DFT results

O-Hf-Si glass (16.7 at.% Hf and 16.7 at.% Si, balance O), substitutional chromium impurity at the silicon site, averaged over sites, EF = E_VBM, chemical potentials from bcc Cr and elemental Si
functional: r²SCAN
remark: the same calculation in HSE06 failed its lab check; a learned potential made the glass
ΔHf of the defect, charge state +2: 2.61 eV
ΔHf of the defect, charge state +1: 2.59 eV
ΔHf of the defect, charge state 0: 3.45 eV
ΔHf of the defect, charge state -1: 5.90 eV
ΔHf of the defect, charge state -2: 9.75 eV

O-W glass (25 at.% W, balance O), hydrogen interstitial, site-averaged, EF at the VBM, chemical potential referenced to molecular H2
functional: r²SCAN
remark: the same calculation in HSE06 failed its lab check; a learned potential made the glass
ΔHf of the defect, charge state +1: -3.01 eV
ΔHf of the defect, charge state 0: -0.40 eV
ΔHf of the defect, charge state -1: 2.29 eV

SiN glass (atomic ratio Si:N = 42.9:57.1), substitutional cadmium impurity at the silicon site, averaged over sites, EF − Ev = 0, reservoirs hcp Cd and elemental Si
functional: r²SCAN
remark: the same calculation in HSE06 failed its lab check in oxides; a learned potential made the glass
ΔHf of the defect, charge state -1: 6.35 eV
ΔHf of the defect, charge state -2: 6.99 eV

O-Zr glass (33.3 at.% Zr, balance O), substitutional iron impurity at the zirconium site, site-averaged, EF at the VBM, relative to bcc Fe and ω-Zr
functional: r²SCAN
remark: the same calculation in HSE06 failed its lab check; a learned potential made the glass
ΔHf of the defect, charge state 0: 7.57 eV
ΔHf of the defect, charge state -1: 8.54 eV
ΔHf of the defect, charge state -2: 11.37 eV
ΔHf of the defect, charge state -3: 15.48 eV

amorphous SiO2, I on O's site, mean over sites, Fermi level at the valence band's top, against solid I2 and O2 molecules
functional: r²SCAN
remark: the same calculation in HSE06 failed its lab check; a learned potential made the glass
ΔHf of the defect, charge state +1: 2.58 eV

O-La-Hf glass (18.2 at.% La and 18.2 at.% Hf, balance O), chlorine interstitial, site-averaged, EF at the VBM, chemical potential referenced to molecular Cl2
functional: r²SCAN
remark: the same calculation in HSE06 failed its lab check; a learned potential made the glass
ΔHf of the defect, charge state 0: 0.74 eV
ΔHf of the defect, charge state -1: 0.99 eV